Calculated properties

compound, space group, system, functional, result
GdVOSe2, "C2/m, #12", -, HSE06, theoretical bandgap energy 0.58 eV
Fe(CO3)(O2), "P1, #1", -, r²SCAN+U+rVV10, maximum spin moment within an atomic sphere 3.87 μ_B
FrTiTe2, "C2/c, #15", -, r²SCAN+rVV10, magnetisation μ_0M 0.069 T
BaSrAuO3, "C2/m, #12", -, r2SCAN, elastic stiffness constant C46 9.1 GPa
Zr2TiAuO, "P4/mmm, #123", -, r2SCAN, Ti NQCC (absolute value) 13.9 MHz; maximum titanium nuclear quadrupole resonance (NQR) frequency 2.87 MHz; zz component of the O electric-field-gradient tensor in its principal axis system -0.89 ×10²¹ V/m²; asymmetry parameter η of the O EFG tensor 0.77; O NQCC (absolute value) 0.550 MHz; maximum oxygen nuclear quadrupole resonance (NQR) frequency 0.151 MHz
Ruddlesden–Popper Sr3Rh2O7, -, -, r2SCAN, plasma frequency ω_p 1.37 eV; RMS Fermi velocity 1.61 ×10⁵ m/s; ρλ 47.4 ×10⁻¹⁶ Ω m²; plasma frequency along the direction where it is lowest 0.27 eV; largest principal plasma frequency 1.67 eV; ρ × λ (best axis) 32.1 ×10⁻¹⁶ Ω m²
Cs2AgHCl6, P42/mnm, -, r²SCAN+rVV10 shifted to the HSE06 gap, theoretical excess of the optical onset over the energy gap 0.23 eV; direct-transition absorption onset at α = 10 × 10⁴ cm⁻¹ 2.30 eV; direct contribution to the absorption coefficient at 589 nm 0.30 per μm; ideal solar cell efficiency for a 0.5 μm thick absorber with direct absorption only 17.7 %
CuAgSb, F-43m, 121Sb Mössbauer spectrum, r2SCAN, Sb Mössbauer shift δ (w.r.t. InSb) -0.38 mm/s; Sb quadrupole interaction eQV_zz 0.00 mm/s
SrPd2In, "Pmma, #51", -, r2SCAN, volume-normalised absorption cross-section of a small spherical particle in water over 400–700 nm 24 μm²/μm³; volume-normalised absorption cross-section of a small spherical particle in water over 700–1350 nm 5.8 μm²/μm³
BaPtSn4, "Cmcm, #63", -, r2SCAN, color coordinate L* 83; redness (a*) 2; colour coordinate b* 3; CIELAB chroma C* 4
Sc3Pt4Zn4, "Immm, #71", -, r2SCAN, Sc 3d PDOS at E_F (states/eV/Sc atom) 0.70; Pt 5d PDOS at E_F (states/eV/Pt atom) 0.14; Zn 3d PDOS at E_F (states/eV/Zn atom) 0.008
GdTbAg2Se4, Cmm2, -, r2SCAN, NN Ag–Se separation 2.72 Å; NN Tb–Se separation 2.86 Å; NN Gd–Se separation 2.88 Å
Na3NiMn3S8, "R-3m, #166", -, r2SCAN, mean atoms-in-molecules (AIM) charge on Na 0.85 e; mean atoms-in-molecules (AIM) charge on Ni 0.82 e; mean atoms-in-molecules (AIM) charge on Mn 1.36 e; mean atoms-in-molecules (AIM) charge on S -0.93 e
VFeBeAl, "F-43m, #216", -, r2SCAN, valence-band separation E_v1 − E_v2 0.00 eV
Cu5In, "Cmmm, #65", -, r2SCAN, free-carrier plasma energy without interband screening 8.84 eV; lowest plasmon frequency 11.14 eV; −Re(ε)/Im(ε) at a wavelength of 633 nm 4.0; total solar absorptance of an opaque surface 19 %; T_lum (film thickness 10 nm) 52 %; hyperbolic spectral bandwidth Δ(ħω) 0.00 eV
Cs3NaU3Se8, "R-3m, #166", -, r²SCAN+rVV10, NN U–Se separation 2.82 Å; NN Na–Se separation 3.02 Å; NN Cs–Se separation 3.56 Å
La2ScAg3, "P4/mmm, #123", -, r2SCAN, spectral reflectance R(λ) at 450 nm 51 %; spectral reflectance R(λ) at 550 nm 47 %; spectral reflectance R(λ) at 633 nm 53 %; spectral reflectance R(λ) at 650 nm 55 %
La2CuPuS5, "Cmc21, #36", -, r2SCAN, mean atoms-in-molecules (AIM) charge on La 1.91 e; mean atoms-in-molecules (AIM) charge on Cu 0.43 e; mean atoms-in-molecules (AIM) charge on Pu 1.78 e; mean atoms-in-molecules (AIM) charge on S -1.21 e
KCeAuSe3, "Cmcm, #63", -, r²SCAN+rVV10, density of states effective mass for electrons 33 m₀; effective conduction band density of states (300 K) 4.8e+21 cm^-3; splitting between the lowest and second-lowest conduction bands 0.00 eV; hole effective mass m_h* 1.3 m₀; DOS effective mass m*_DOS (holes) 3.0 m₀; valence band effective density of states N_v at room temperature 1.3e+20 cm^-3
C12H9Cl2NO4, "P-1, #2", -, r²SCAN+rVV10, mean atoms-in-molecules (AIM) charge on C 0.39 e; mean atoms-in-molecules (AIM) charge on H 0.21 e; mean atoms-in-molecules (AIM) charge on O -1.20 e; mean atoms-in-molecules (AIM) charge on N -1.37 e; mean atoms-in-molecules (AIM) charge on Cl -0.23 e
Rb2Cu2AuBr6, "C2/m, #12", -, r²SCAN+rVV10, theoretical E_gap with SO coupling 0.00 eV
C6H12ClNO2, P21, -, r²SCAN+rVV10 shifted to the HSE06 gap, index of refraction for b-polarized light (589 nm) 1.58; n(589 nm) at 25° from the a axis 1.62; RI at 589 nm (33° from the c axis) 1.64
TiTa2Sn, "P4/mmm, #123", -, r2SCAN, spectral reflectance R(λ) at 450 nm 53 %; spectral reflectance R(λ) at 550 nm 53 %; spectral reflectance R(λ) at 633 nm 59 %; spectral reflectance R(λ) at 650 nm 58 %
Li8ReO6, "R-3, #148", -, r2SCAN, net spin moment 0.00 μB/atom